Simulation summary

Crystal, Space group, System, Theory, Remark, Result
"SiI3CH3_ad → CH3_ad + SiI3_ad on ZrSi2(021) (Si-term., c < a < b)", -, -, RPBE//rev-vdW-DF2, "the path may rise further; only an estimate, as no saddle converged; further bonds break past the saddle", "transition-state level on the energy profile, with the gas-phase reactant as zero 0.72 eV"
rutile (titanium dioxide), -, "Fe at the Ti position, net spin 4 μB at charge 0 and 5 μB at charge -1", HISS, "a lower electronic state was found; depends on the cell's size; the host also self-traps holes; such barriers missed their lab check, and real ones can be far lower", "classical h⁺ capture barrier (CCD curve crossing, q_initial = -1) 0.05 eV; non-radiative hole-capture barrier by Marcus theory, starting from charge state -1 0.06 eV"
4H-SiC, P63mc, "S on C's site, 4H polytype, charge +2, C3v symmetry", HSE06 at r2SCAN's lattice, -, "interatomic distance d_S–Si from the defect S, averaged over 4 adjacent Si atoms 2.181 Å"
pristine TiN(100), -, "ordered monolayer of the alcohol C18H38O (R-OH → RO* + ½ H2, R = octadecyl), 3.74 molecules per nm², 1 per cell", BEEF-vdW on rev-vdW-DF2 geometries, not checked against measurements, "ΔE_rxn per molecule (vs uncoated surface + gas, negative if favourable) -2.38 eV; φ (uncoated substrate) 3.15 eV"